Crystal	Symmetry	Theory	Result
BaTaN2	P4/nmm, #129	r2SCAN meta-GGA	volume 17.2 Å³/atom
Heusler ScPd2Sn	Fm-3m, #225	DFT (PBEsol)	logarithmic mean energy of the phonons that couple 7.3 meV; London penetration depth without defects 59 nm; coherence length without defects 171 nm; spread of the superconducting gap over the Fermi surface 79 %; product of λ and the phonons' mean square energy 70 meV²